a NaCr₂S₄(1 1 0) slab (P2/m, monoclinic) (9.0 Å film) was studied in DFT (PBE), where its magnetization M equals 0.71 μB/atom.
a CoPtNi(0 1 0) slab (Imm2, orthorhombic) (3.6 Å film) was studied in DFT (PBEsol), where its magnetization M equals 1.06 μB/atom.
Within DFT (PBEsol), a film with its surfaces parallel to the (100) planes of FeCo₂Ni₂ (about 11 Å thick (on the ordered crystal's own axes), with Pt for the outermost Co) is found to have a magnetization M of 1.28 μB/atom.
Within DFT (PBEsol), the (101) surface of L10 NiFe (P4/mmm) (12.3 Å film) is found to have a magnetization M of 1.67 μB/atom.
Within r²SCAN+rVV10, β-manganese pyrovanadate is found to have a magnetization M of 0.91 μB/atom.
Within r2SCAN meta-GGA, ordered CrTa₀.₅Nb₀.₅O₄ (Imm2, orthorhombic) is found to have a magnetization M of 0.50 μB/atom.
Within r2SCAN meta-GGA, a NaCoOTe(112̄0) slab (R3m, rhombohedral) (4.9 Å film) (remark: doubtful: the cells may differ in a second way, such as a distortion that only some of them made, so their differences needn't come from the stated change) is found to have a magnetization M of 0.67 μB/atom.
In the lab, Co (Fm-3m) shows a saturation moment per atom of 1.7 μB (close-packed cubic). Within DFT (PBE), fcc cobalt is found to have a magnetization M of 1.68 μB/atom.
Within DFT (PBEsol), CaZnCr4S8 (F-43m) is found to have a magnetization M of 0.86 μB/atom.
Within DFT (PBEsol), a (100) film of MgFeF4 (about 10 Å thick ({110} on the underlying tetragonal axes), with Cl for the outermost F) is found to have a magnetization M of 0.67 μB/atom.
CrTaN2 (Cm) was studied in DFT-LDA (remark: not the ground state), where its magnetization M equals 0.38 μB/atom.
a chromium tantalate(1 0 0) slab (Cmmm, orthorhombic) (9.8 Å film) was studied in DFT (PBE), where its magnetization M equals 0.50 μB/atom.
a Co₂PtAl(1 0 0) slab (I4/mmm, tetragonal) (9.1 Å film) was studied in DFT-LDA, where its magnetization M equals 0.69 μB/atom.
Within DFT (PBEsol), the (10-10) surface of CoAl (R-3m) (3.9 Å film) is found to have a magnetization M of 0.43 μB/atom.
a K2NiF4-type Sr₂CrO₄(0 0 1) slab (19.1 Å film) was studied in WC, where its magnetization M equals 0.28 μB/atom.
Within SCAN, MgVF₅ (C2/c, monoclinic) is found to have a magnetization M of 0.29 μB/atom.
A film with its surfaces parallel to the (111) planes of MnPt₃ (about 9 Å thick, with Mo for the outermost Mn) was studied in DFT (PBE), where its magnetization M equals 0.62 μB/atom.
Within DFT-LDA, TiRuV₂O₆ (R3, rhombohedral) is found to have a magnetization M of 0.40 μB/atom.
Within HSE06 hybrid DFT, a LiCoF₄(0 1 0) slab (P2₁/c, monoclinic) (9.6 Å film) (remark: not the ground state) is found to have a magnetization M of 0.67 μB/atom.
VRuNb2O8 (Immm) was studied in PBEsol+U (remark: doubtful), where its magnetization M equals 0.05 μB/atom.
A film with its surfaces parallel to the (110) planes of CoFe (about 10 Å thick, with Al for the outermost Fe) was studied in DFT (PBE), where its magnetization M equals 1.43 μB/atom.
SrCaZrRuO₆ (I4̄, tetragonal) was studied in DFT (PBE), where its magnetization M equals 0.20 μB/atom.
Fe2CoNi (P4/mmm) was studied in DFT (PBEsol), where its magnetization M equals 1.97 μB/atom.
Within rev-vdW-DF2, MnNiSe2 (R3m) is found to have a magnetization M of 0.80 μB/atom.
Within DFT (PBE), a half-Heusler NiMnSb(1 1 0) slab (4.2 Å film) is found to have a magnetization M of 1.34 μB/atom.
La₄CuPtO₈ (Cmmm, orthorhombic) was studied in HSE03, where its magnetization M equals 0.07 μB/atom.
Within DFT (PBE), a RhCo₂(112̄0) slab (P3̄m1, trigonal) (3.9 Å film) is found to have a magnetization M of 1.53 μB/atom.
An ultrathin sheet of brucite-type H₂MnO₂ (2 layers) was studied in LDA+U (remark: not the ground state), where its magnetization M equals 1.00 μB/atom.
Within DFT (PBE), MnFe₂ (Fmmm, orthorhombic) is found to have a magnetization M of 1.72 μB/atom.
HfNbTi₂O₈ (Cmm2, orthorhombic) was studied in r2SCAN meta-GGA, where its magnetization M equals 0.08 μB/atom.
A film with its surfaces parallel to the (0001) planes of nickel (about 8 Å thick) was studied in DFT-LDA, where its magnetization M equals 0.62 μB/atom.
Within WC, a lacunar spinel V₄GaS₈(0 0 1) slab (F4̄3m, cubic) (4.8 Å film) is found to have a magnetization M of 0.23 μB/atom.